Simulation summary

1. Cs2OsCl5Br [I4mm, tetragonal]: r²SCAN largest spin moment on one atom 1.322 μB
2. Ca6TiO8 [Fm-3m, cubic], N-for-O substitution (NO) (5-fold site), dopant: N, 12.5%: r²SCAN (remark: doubtful: two programs disagree under PBEsol) largest spin moment on one atom 0.515 μB
3. RbCaVCl6 [P312]: HLE17 largest spin moment on one atom 1.987 μB
4. NiGaO3 [R-3], (001) surface, 8.8 Å film: r²SCAN largest spin moment on one atom 1.638 μB
5. RbCeSe2 [R-3m]: r2SCAN+SOC largest spin moment on one atom 0.993 μB, largest orbital moment on one atom, in size 0.197 μB
6. elpasolite K2NaCrF6, (110) surface plane, 11.7 Å thick film: r²SCAN largest spin moment on one atom 2.540 μB
7. NaBa2Ni3O6 [Fmmm]: SCAN largest spin moment on one atom 0.361 μB
8. CaMg6VO8 [P4/mmm, tetragonal]: SCAN+rVV10 largest spin moment on one atom 2.585 μB
9. CuTa2O6 [P-1, triclinic], (001) surface plane, 17.8 Å thick film: r²SCAN (remark: not the ground state) largest spin moment on one atom 0.705 μB
10. CrFeCo2 [P4/mmm, tetragonal], neutral Cr monovacancy (VCr), supercell size: 32 atoms: r²SCAN (remark: doubtful) largest spin moment on one atom 3.100 μB
11. delafossite YCuO2 [R-3m, rhombohedral], Bi-for-Cu substitution (BiCu), 1 out of 13: HSE06 (remark: doubtful: two programs disagree under PBEsol) largest spin moment on one atom 0.284 μB
12. BaSr2CrF8 [P-1, triclinic]: PBEsol+SOC largest spin moment on one atom 3.637 μB, largest orbital moment on one atom, in size 0.022 μB
13. infinite-layer SrCuO2 [P4/mmm], Ni substituting for Cu, 1 in 8: r2SCAN+rVV10 largest spin moment on one atom 0.491 μB
14. CaCoMnGe2 [I-4m2, tetragonal], neutral antisite Ge on the Mn sublattice (GeMn), supercell size: 25 atoms: r²SCAN largest spin moment on one atom 3.513 μB
15. CuZrF6 [C2/m, monoclinic], (001) surface plane, 12.4 Å thick film: PBEsol largest spin moment on one atom 0.790 μB
16. CaMg2MnSe4 [Fmmm, orthorhombic]: LDA largest spin moment on one atom 4.605 μB
17. In2Si2O7 [C2/m, monoclinic], Mo-for-In substitution (MoIn), 1 out of 6: r²SCAN (remark: doubtful: two programs disagree under PBEsol) largest spin moment on one atom 1.959 μB
18. Mg2SiO4 [Cmc2_1, orthorhombic], Re-for-Si substitution (ReSi), 1 out of 6: r²SCAN (remark: doubtful) largest spin moment on one atom 1.633 μB
19. Pr2Fe2O3Se2 [I4/mmm, tetragonal]: HSEsol largest spin moment on one atom 3.282 μB
20. Mo2VO6 [P4_2/mnm, tetragonal], (001) surface plane, 4.2 Å thick film: AM05 largest spin moment on one atom 2.419 μB
21. ScFeZn4 [F-43m, cubic]: HSE06 largest spin moment on one atom 2.728 μB
22. Mn2CoNi [I-4m2, tetragonal], (100) surface plane, 5.2 Å thick film: HSE06 largest spin moment on one atom 4.081 μB
23. NbOI3 [C2, monoclinic], Mo-for-Nb substitution (MoNb), 1 out of 6: r2SCAN+rVV10 (remark: doubtful: the result may have an error that comes from the set-up or the analysis) largest spin moment on one atom 0.474 μB
24. CuHgO2 [C2/m], (010) surface, 9.0 Å film: r²SCAN largest spin moment on one atom 0.584 μB
25. FeCuO [P4/nmm, tetragonal], two-dimensional structure, 2L: HISS (remark: not the ground state; doubtful: the cells may be in different spin or electronic states, so their differences needn't come from the stated change) largest spin moment on one atom 3.568 μB
26. Cs2NpBr6 [Fm-3m, cubic], (111) surface plane, 12.7 Å thick film: HISS largest spin moment on one atom 2.933 μB
27. K2NaCrH6 [Fm-3m, cubic], (110) surface plane, 5.7 Å thick film: PBEsol largest spin moment on one atom 2.861 μB
28. ErSeI [Pmmn], sheet, 1 layer: HSE06+D3(BJ) (remark: not the ground state) largest spin moment on one atom 2.998 μB
29. Na2Li2IrO4 [C2/m, monoclinic]: r2SCAN+rVV10 largest spin moment on one atom 0.539 μB
30. CrCdO6I [P312, trigonal], (11-20) surface plane, 10.2 Å thick film: r2SCAN+rVV10 (remark: not the ground state) largest spin moment on one atom 2.448 μB
31. RbCrCl3 [C2/c], (100) surface, 12.0 Å film: r2SCAN+rVV10 (remark: not the ground state) largest spin moment on one atom 3.575 μB
32. Fr2CrSe2 [Ibam, orthorhombic]: HSE06 largest spin moment on one atom 3.575 μB